First-principles data

We ran BEEF-vdW on TaMoW₂B₂ (Cmmm) (remark: doubtful: it includes the strain energy of another functional's geometry) and found that its TaWB–MoWB mixing energy (P4/mbm endmembers as reference) is -8.236 meV/atom.